B2 TiCo (Pm-3m) / PBE / density of electronic states g(E) within roughly 0.2 eV on either side of the Fermi level: 0.904 states/eV per atom / average electron speed at the Fermi level: 3.395 10⁵ m/s / spin polarization around the Fermi energy: 41.93 % / largest single-site spin moment (m_max): 0.948 Bohr magnetons
Ge2ZrSnO6 (R3m), +2% biaxial (10-10) strain at constant perpendicular cell length / B3LYP / calculated minimum direct band gap: 4.186 eV
tausonite (SrTiO3), (001)-plane biaxial strain: +0.5% / r2SCAN / calculated bandgap: 2.30 eV [measured: unstrained SrTiO3 (cubic perovskite, Pm-3m): band gap = 3.2 eV]
tetragonal SnF2 / PBEsol (remark: without LO-TO splitting) / highest phonon wavenumber at q = 0 (without LO–TO splitting): 414 cm⁻¹
ordered Hf0.5Zr0.5Si0.5Ge0.5 (Pm), +2% biaxial (001) strain at constant perpendicular cell length / PET-MAD-S 1.6 (machine-learned potential) / E_strain: 12.63 meV per atom / average in-plane stress (σxx + σyy)/2 (tensile > 0): 5.447 GPa
Sc4CdPb (P-6m2) / SevenNet-0 (machine-learned potential) / formation energy from the elements: -0.31 eV/atom
β-Ge3N4 (P63/m), relaxed from P63 / SevenNet-l3i5+D3(BJ) (machine-learned potential) / volume: 12.5 A^3/atom
CaHI (P63/mmc) / PBE / calculated bandgap: 2.73 eV
RbLiTa2O6 (Pmm2), +1% uniaxial strain along [100] / optB88-vdW / electron effective mass m*: 0.50 m_e
ReVS3Te (Pmn21) / optB88-vdW / volume: 19.7 A^3/atom
WC2 (P6222) / PBE / volume: 9.0 A^3/atom
SnGeSiN4 (Cm) / PBEsol / length of lattice vector a: 10.20 Å / b lattice parameter: 5.939 Å / cell parameter along the c axis: 5.904 Å / crystal density: 6.257 g cm⁻³ / mean nearest-neighbour distance: 1.903 Å / conventional-cell β: 125.1 degrees
SrAu2S4 (I41/a) / PBEsol / harmonic mean of the directional hole effective masses: 1.635 m_e
AlBN2 (P-4m2), +2% biaxial (100) strain at constant perpendicular cell length / HSE06@PBE / calculated minimum direct band gap: 4.352 eV
Ce2CdSnO6 (R3) / r2SCANh / calculated bandgap: 1.46 eV
Ba2HfTe4 (I4/mmm) / PBE (remark: doubtful) / density of electronic states g(E) within roughly 0.2 eV on either side of the Fermi level: 0.088 states/eV per atom
MgCl2 (P42/mnm), +1% biaxial strain in the (001) plane / PBE+D3 / electron effective mass m*: 0.36 m_e
HfVN2F2 (Pm) / PBEsol / volume: 12.2 A^3/atom
MgLaInO4 (I4mm), on the lattice of MgLaYO4 / r2SCAN / harmonic mean of the directional hole effective masses: 1.734 m_e
WNbSe2Te2 (P3m1) / rev-vdW-DF2 / length of lattice vector a: 3.495 Å / cell parameter along the c axis: 26.96 Å / crystal density: 8.033 g cm⁻³ / mean nearest-neighbour distance: 2.661 Å / shortest center-to-vertex distance in the Se coordination polyhedron: 2.570 Å / longest center-to-vertex distance in the Se coordination polyhedron: 2.618 Å
SnH4 (Cmcm) / LDA / volume: 9.6 A^3/atom
YLuTa2O8 (C2), +1.2% biaxial strain in the (001) plane / r2SCAN (remark: doubtful) / electron effective mass m*: 1.55 m_e
Fe2Bi3O7 (Cc) / PBE+U / total magnetic moment per atom: 0.08 μB/atom
ordered PbS0.5Se0.5 (P4/mmm) / rev-vdW-DF2 / ΔE relative to Amm2: -38.48 meV per atom